Simulation summary

## Hf2AuZn [P4/mmm]
r²SCAN results
R(450 nm): 41 %
R(550 nm): 45 %
R(633 nm): 51 %
R(650 nm): 52 %

## Zr3Ni2RhZn3 [P-62m]
r²SCAN results
R(450 nm): 56 %
R(550 nm): 54 %
R(633 nm): 48 %
R(650 nm): 46 %

## Ti2TaCu [P4/mmm]
r²SCAN results
R(450 nm): 52 %
R(550 nm): 54 %
R(633 nm): 64 %
R(650 nm): 65 %

## TaRu3P2 [Pmc21]
r²SCAN results
R(450 nm): 53 %
R(550 nm): 56 %
R(633 nm): 55 %
R(650 nm): 55 %

## SrAu4In6 [I-42m]
r²SCAN results
R(450 nm): 69 %
R(550 nm): 73 %
R(633 nm): 73 %
R(650 nm): 73 %

## BaYZn2Ge2 [P63/mmc]
r²SCAN results
R(450 nm): 37 %
R(550 nm): 45 %
R(633 nm): 52 %
R(650 nm): 53 %

## Rh2InSn [P4/mmm]
r²SCAN results
R(450 nm): 48 %
R(550 nm): 51 %
R(633 nm): 49 %
R(650 nm): 48 %

## scandium nickel borocarbide [I4/mmm]
r²SCAN results
R(450 nm): 46 %
R(550 nm): 49 %
R(633 nm): 53 %
R(650 nm): 54 %